{"compound": "the gas-phase ion-pair formation e⁻ + MoCl(CO)2 → MoCl(CO)⁻ + CO⁺ + e⁻", "method": "B2GP-PLYP-D3(BJ)//ωB97X-D3(BJ)", "remark": "not checked against measurements; a ground state's spin is unsure", "reaction threshold energy from thermochemistry at 0 K [eV]": 14.16}
{"compound": "Be:HfO₂ in the non-polar Pbcn phase, with Be on 3.12% of cation sites and compensating V_O on 1.56% of O sites", "system": "σ = 0, single SQS configuration, Hf₃₁BeO₆₃", "method": "r2SCAN+rVV10", "unit-cell volume per cation site [Å^3]": 36.33}